| crystal | symmetry | case | functional | remark | result |
|---|---|---|---|---|---|
| monoclinic La₄N₂O₃ | #12 | - | r2SCAN meta-GGA | - | static relative permittivity 29 |
| tetragonal Ag₂SiSn | #123 | - | MACE-MPA-0 (machine-learned potential) | - | formation energy from the elements 0.3 eV/atom |
| rhombohedral Hf₃S₃Se₂Te | #146 | - | HSE06+D3(BJ) | - | computed Eg^dir 1.892 eV |
| trigonal LaH₂I | #164 | +3.6% [112̄0]/[0001] shear strain | PET-MAD-S 1.6+D3(BJ) (machine-learned potential) | without LO-TO splitting | highest Γ-point phonon frequency 1027 cm^-1 |
| rhombohedral CaTiO₃ | #148 | in the unit cell of CaZrO₃ | r2SCAN meta-GGA | without LO-TO splitting | highest Γ-point phonon frequency 646 cm^-1 |
| RuOF | P3m1 | - | rVV10 | - | mean atomic volume 12 Å³/atom |
| tetragonal Cd₄Co | #87 | - | AM05 | doubtful: it includes the strain energy of another functional's geometry | formation energy from the elements 0.2 eV/atom |
| tetragonal Au₂Cu₂SnSb | #107 | - | MS1 | - | density of states N(E) averaged over approximately EF ± 0.2 eV 0.295 states/eV per atom |
| rhombohedral VPbO₂ | #166 | - | HSE06 hybrid DFT | - | mean atomic volume 14 Å³/atom |
| trigonal VSnS₂Se₂ | #164 | +1% biaxial strain parallel to (0001) | r2SCAN+D3(BJ) | - | density of states N(E) averaged over approximately EF ± 0.2 eV 0.299 states/eV per atom; spin polarisation in the vicinity of the Fermi level 83.39 %; maximum site-projected spin moment 1.387 μ_B; strain energy per atom 2.037 meV per atom; direction-averaged in-plane stress σip (positive for tension) 1.461 GPa |
| tetragonal In₄GeS₃ | #139 | ε = +2% along [100], all other strain components zero | r2SCAN meta-GGA | - | lowest zone-center optical phonon frequency (negative if imaginary) 36.95 cm^-1 |
| trigonal NiPtPb₂ | #164 | - | HSEsol | - | computed energy gap 0.0 eV |